* bare GaN(10-10), Si atom (bonded to 2 H and 2 I) of intact adsorbed SiH2I2, coverage 1.01 per nm²: r2SCAN+rVV10 (remark: at best metastable, as a reacted form is lower) shortest bond length Si-H 1.47 Å, longest bond length Si-H 1.48 Å, bond length Si-I 2.46 Å, height above the adsorbate-free surface's top heavy atom 3.2 Å
* monoclinic ZrO2 (space group P21/c), As on O's site, on the O site with 4 Zr neighbours at a mean 2.21 Å, net spin 0 μB at charge +3 and 1 μB at charge +2, in a metastable form at charge +2: HISS + one-dimensional multiphonon theory with HSE06 coupling (remark: it has rearranged away from the named sites; one charge is never the lowest (negative U); from an extrapolated curve; near or past the s-wave limit, so it only shows fast capture; such values missed their lab check badly, and real capture can be far faster) direct multiphonon capture cross-section at 300 K (electron capture at charge +3) 8e-13 cm²
* hydroxylated monoclinic HfO2 (001) facet with 7.6 μ-OH groups per nm², surface O atom (bonded to H and Hf, and to Hf of the adsorbate; 0.8 Å above the adsorbate-free surface's top heavy atom) beside the adsorbed product of the step O-H* + (O)2Hf(NEtMe)2* → (O)3Hf(NEtMe)* + HNEtMe (earlier: Hf(NEtMe)4 binds at O-H and loses NEtMe as HNEtMe, then the grafted group loses NEtMe as HNEtMe to another O-H), coverage 0.95 × 10¹⁴ cm⁻²: r2SCAN+rVV10 (remark: the product may have lower forms) bond length O-H 0.96 Å, bond length O-Hf 2.21 Å, bond length O-Hf (to the adsorbate) 2.09 Å
* (NH2 + H)/AlN(10-10) (one Al-NH2 bond per top Al, one N-H bond per top N), C atom (in CH6AlN2; bonded to 3 H and Al) of the adsorbed product of the step N-AlMe2* + N2H4 → N-AlMe(NHNH2)* + CH4 (earlier: AlMe3 monomer binds at N-H and loses Me as CH4), coverage 1.08 × 10¹⁴ cm⁻²: r2SCAN ΔSCF on r2SCAN+rVV10 geometries (remark: its lab check passed, but had no case like this; the product may have lower forms) core-level C 1s binding energy (from the vacuum level of the adsorbate-free surface, calibrated to one measured line) 287.83 eV
* amorphous SiO2 with 4.1 OH per nm², gain peak (mostly the Si-O stretch of O bonded to Hf and Si; the lower in wavenumber of 2 such) in the infrared difference spectrum (after less before, reacting groups only, field normal to the surface, 20 cm-1 line width) of the step (O)2HfCl2* + H2O → (O)2HfCl(OH)* + HCl (earlier: HfCl4 binds at O-H and loses Cl as HCl, then the grafted group loses Cl as HCl to another O-H), 1.5 nm² cell: r2SCAN+rVV10 (remark: such values missed their lab check in r2SCAN+rVV10; one small patch, and a learned potential made the glass; the product may have lower forms) harmonic wavenumber 1028 cm-1
* α-Al2O3 (space group R-3c), point defect Os_Al, charge -2, spin 1/2, about C1 symmetry, nucleus: Al with 6 O at 1.79 to 2.15 Å, 2.59 Å from the atom with the most spin: r2SCAN on HSE06 geometries (remark: this charge is never the stable one; the isotropic part lacks core polarization) isotropic ²⁷Al hyperfine coupling a 34.7 MHz, axial ²⁷Al hyperfine coupling b (A∥ = a + 2b) 2.92 MHz
* ZrHfO4 (space group Pc), W_Hf-F_O associate, polar orthorhombic phase, Hf and Zr in alternate (001) planes, charge 0, spin 3/2, on the O site with 2 Hf and 1 Zr at a mean 2.11 Å, about C1 symmetry, nucleus: W with 5 O at 2.04 to 2.16 Å and 1 F at 2.20 Å, part of the defect and with the most spin: hybrid DFT (HSE06) (remark: transition-metal guests' couplings missed their lab check; much of the isotropic part may be the PAW potential's error; the PAW potential made test molecules' isotropic parts too large; the orbital term is left out, and may be large; the isotropic part lacks core polarization; in a test radical the isotropic part was over 25% off the all-electron value) isotropic ¹⁸³W hyperfine coupling a -142 MHz
* molecularly adsorbed 1,3-cyclohexadiene on Rh (100), 1.16 nm² cell, chd: 1,3-cyclohexadiene: rev-vdW-DF2 (remark: lies above a mixture of thinner and denser layers in rev-vdW-DF2) work function (2.6 per nm²) 3.96 eV, mean Bader charge per adsorbate (2.6 per nm²) -0.28 e
* C (space group Fd-3m), W on C's site, charge -1, spin 1/2, about D2d symmetry, nucleus: C with 4 C at 1.52 to 1.55 Å, 3.93 Å from the atom with the most spin, mean of 4 alike: hybrid DFT (HSE06) isotropic ¹³C hyperfine coupling a 4.33 MHz, axial ¹³C hyperfine coupling b (A∥ = a + 2b) 0.74 MHz, net spin on the atom (in its Voronoi cell) 0.005 electrons, net s spin on the atom (in its PAW sphere) 0.001 electrons, net p spin on the atom (in its PAW sphere) 0.002 electrons
* wurtzite ZnO(0001) sandwiched between short-circuited Zr(0001) electrodes, 8 cation monolayers (ML), hcp Zr lattice-matched to the film by strain, one domain: PBEsol on r2SCAN+rVV10 geometries (remark: not checked against measurements; an interface reacted; sensitive to the k-mesh; a band edge is near the Fermi level in r2SCAN+rVV10, so carriers may spill into the film) out-of-plane electric field in the film (negative if it opposes the polarization) -0.2 MV/cm
* the reaction Ir(EtCp)(chd)* + O* → Ir(cyclo[C(CHCH3)CHCHCHCH])(chd)* + OH* on Ir(211) precovered with 7.7 O per nm², 1.82 nm² cell, chd: 1,3-cyclohexadiene: rev-vdW-DF2 (remark: this method missed its lab check on clean surfaces' barriers; the clean surface's cell may differ in width) energy of the transition state less that on the clean surface, both relative to the gas 3.69 eV
* Ru (space group P6_3/mmc), unsupported (10-10) film with a thickness of 1.17 nm, made, 10 atomic layers thick, both surfaces Ru-terminated and cut 0.78 Å above the subsurface layer, ordered H overlayer of 8.7 atoms nm⁻² on top, T = 300 K, current in the [1-210] direction: RPBE on rescaled r2SCAN geometries (remark: not checked against measurements; functionals differ widely on its moments) ballistic conductance per width (Fermi level shifted by -0.2 eV) 19.3 G₀/nm, ballistic conductance per width (Fermi level shifted by -0.1 eV) 19.5 G₀/nm, ballistic conductance per width (Fermi level shifted by +0.1 eV) 19.0 G₀/nm, ballistic conductance per width (Fermi level shifted by +0.2 eV) 19.0 G₀/nm
* protolytic ligand substitution of IrCl3(g) with (CH3)2NNH2(g) that produces Ir(CH3N(CH3)NH)Cl2(g) and releases HCl(g): PBE0-D3(BJ)//ωB97X-D3(BJ) (remark: the same calculation in ωB97M-V missed its lab check on transition metals' reaction enthalpies; strong spin-orbit coupling is left out) reaction enthalpy at 298 K -81.6 kJ/mol
* AlSc (space group Pm-3m), site-exchange disorder, long-range order 0.75, with 1 for full order and 0 for random, initialized ferromagnetically, frozen ions, averaged over directions, 1/ρ = 1/ρ↑ + 1/ρ↓: r2SCAN + Kubo-Greenwood on PBEsol geometries (remark: not checked against measurements; spin mixing could raise it; this functional tends to overestimate metals' moments; relaxed without spin) residual resistivity 157 μΩ cm
* Si vacancy near the SiO2/relaxed Si0.75Ge0.25(001) interface, depth in Si0.75Ge0.25 = 3.8 Å relative to interface 1, first-shell neighbours 1×Ge, 3×Si: TASK (remark: one site in one model; one charge is only metastable; includes a wider rearrangement of the stack; the carrier is trapped on other atoms nearby; its rebonding leaves an atom further out short of a bond; the defect moves or rebonds away from this site; the same calculation in HSE06 missed its lab check) transition level above valence band of Si0.75Ge0.25 (0/-2) 1.00 eV
* amorphous GeO2, reaction Ge-O + HCl → Ge-Cl + H-O of one molecule with one Ge-O bond, at one 1.74 Å bond picked for a low product, with the attacked Ge bonded to 4 O, and the leaving O to 2 Ge at an angle of 136° to the bond: transition-state theory on r2SCAN+rVV10 (remark: not checked against measurements; a learned potential made the glass; may be several orders of magnitude too high; the attacked bond doesn't fully break; no tunnelling or back reaction) log10 of the rate constant in s⁻¹ (once the molecule is beside the bond, 25 °C) 1.3, log10 of the rate per bond in s⁻¹ (in equilibrium with the gas at 1 bar, 25 °C) 1.3